Calculated properties

According to SevenNet-0 (machine-learned potential), Cs4SnPb3F12 (cesium tin lead fluoride) (Im-3m) (remark: doubtful: the cell and its end members may not have kept one structure) has an energy of mixing from CsPbF3 and CsSnF3 in the Pm-3m structure of -0.808 meV/atom.

According to SevenNet-0 (machine-learned potential), Cs4Sn3PbF12 (cesium tin lead fluoride) (Im-3m) (remark: doubtful: the cell and its end members may not have kept one structure) has an energy of mixing from CsPbF3 and CsSnF3 in the Pm-3m structure of -1.897 meV/atom.